Calculated properties

We ran r²SCAN+rVV10 on the reaction O-H* + Ir(MeCp)(chd) → O-Ir(chd)* + MeCpH (Ir(MeCp)(chd) = (1,3-cyclohexadiene)(methylcyclopentadienyl)iridium) on amorphous SiO2 surface with an OH density of 4.1 nm⁻² (lateral cell area: 1.45 nm²) (remark: one patch of a glass that a learned potential made; the slab has a lower form) and found that its interatomic distance across the newly formed Ir–O bond in the relaxed product is 1.97 angstrom.